Computed values

Compound	Space group	System	Theory	Remark	Result
ordered PtNiSi$_{1.5}$Ge$_{0.5}$	I4mm	-	PBEsol	-	formation energy -0.50 eV per atom
Ir-Co-Al compound IrCoAl$_{2}$	Fm$\bar{3}$m	(110) face, 12.4 Å thick film	PBEsol	-	surface energy 2.19 J/m²
Sn$_{2}$GeSe$_{6}$	P$\bar{3}$m1	antimony-on-tin substitution (SbSn), 1 in every 8 substituted	r²SCAN+D3(BJ)	-	lattice constant a 3.752 Å; lattice constant c 18.59 Å; mean distance from the doped site to its 6 nearest neighbours 2.729 Å; change in volume per atom 0.277 %
Mn-Fe-Pt-Co compound MnFePtCo	P4mm	(110) face, 8.2 Å thick film	PBE	-	mean distance to the nearest neighbour 2.483 Å; distance between the film's outermost nuclei 6.469 Å; shortest distance between two atoms 2.303 Å
Bi$_{4}$Sb$_{2}$Te$_{2}$S$_{7}$	-	free-standing 2D crystal	PBEsol	-	mean distance to the nearest neighbour 2.740 Å; height between the outermost atoms 6.936 Å; lattice constant a 4.023 Å; lattice constant b 21.01 Å; mean distance from Te to its 3 nearest neighbours 3.132 Å; mean distance from S to its 3 nearest neighbours 2.744 Å
double perovskite Ca$_{3}$WO$_{6}$	-	chlorine-on-oxygen substitution (ClO) (site 3 of 3), with 4.17% chlorine	r2SCAN	-	net spin moment of the cell 1 μB; largest spin moment on one atom 0.633 μB
(010) ordered Sc$_{0.75}$Al$_{0.25}$N surface	C2/m	6.2 Å thick film	LDA	-	ionization energy 3.81 eV
Pt-Ag-Mg-Pb compound Pt$_{2}$Ag$_{2}$MgPb	Imm2	-	LDA	-	density 12.79 g/cm³; mean distance to the nearest neighbour 2.780 Å; mean distance from Pb to its 16 nearest neighbours 3.179 Å; mean distance from Mg to its 16 nearest neighbours 3.177 Å
lanthanum lutetium oxide LaLuO$_{3}$	P3m1	(11$\bar{2}$0) face, 5.6 Å thick film	HSE06@PBE	-	electron affinity 1.29 eV
Si2CGe	Pmm2	Li substituting for Si (next to 2 Ge and 2 Si), 1 in 16	r2SCAN	-	lattice constant a 3.246 Å; lattice constant b 3.410 Å; lattice constant c 5.394 Å; mean distance from the doped site to its 4 nearest neighbours 2.350 Å; change in volume per atom -3.860 %
tetragonal PbTiO$_{3}$	P4mm	indium-on-lead substitution (InPb), 1 in every 6 substituted	PBEsol	-	theoretical widest gap near the Fermi level 0.987 eV; theoretical gap between filled and empty levels 0.130 eV
zirconium tin sulfide ZrSnS$_{4}$	P2/m	free-standing 2D crystal, 4-layer-thick film	PBE+D3(BJ)	-	electron affinity 6.39 eV
Mo2SeS3	Cm	sheet, 1 layer	PET-OMAD-S+D3(BJ) (machine-learned potential)	-	cleavage energy 0.85 J/m²
lead silicide Pb$_{3}$Si$_{5}$	Pmm2	boron-on-silicon substitution (BSi) (site 2 of 5), 1 in every 20 substituted	r2SCAN	-	lattice constant a 3.971 Å; lattice constant b 4.217 Å; lattice constant c 12.47 Å; mean distance from the doped site to its 4 nearest neighbours 2.229 Å; change in volume per atom -2.805 %
zirconium tungsten telluride ZrWTe$_{8}$	P422	(100) face, 13.0 Å thick film	revPBE	-	density of states within about 0.2 eV of the Fermi level 0.585 states/eV per atom
ordered Sn$_{0.5}$Si$_{0.25}$Ge$_{0.25}$	Imm2	-	HSE06	doubtful: the step to a band edge, which was taken from another method's bands, may not hold here	theoretical band gap 0.00 eV